DFT results

crystal  symmetry  functional  ΔE$_{g}$ (DFT, original → ZrBeSi-type structure) [eV]  change in volume ΔV/V$_{0}$ upon adopting the ZrBeSi prototype structure [%]
half-Heusler ZrPtPb  -  the relaxation of a second structure type (r²SCAN)  -0.95  -7.2
LiCuTe  F-43m  the relaxation of a second structure type (r²SCAN)  -0.33  9.5
cubic lithium zinc antimonide (LiZnSb)  F$\bar{4}$3m  the relaxation of a second structure type (r²SCAN)  -0.33  5.7
NbRhSn half-Heusler  -  the relaxation of a second structure type (r²SCAN)  -0.88  -11.8
half-Heusler MnNiSb  F$\bar{4}$3m  the relaxation of a second structure type (r²SCAN)  0.00  -8.7
cubic ZrAgIn  F$\bar{4}$3m  the relaxation of a second structure type (r²SCAN)  -0.12  -9.5
cubic magnesium silver antimonide (MgAgSb)  F$\bar{4}$3m  the relaxation of a second structure type (r²SCAN)  0.00  -4.8
cubic CuCdP  F$\bar{4}$3m  the relaxation of a second structure type (r²SCAN)  0.00  -0.9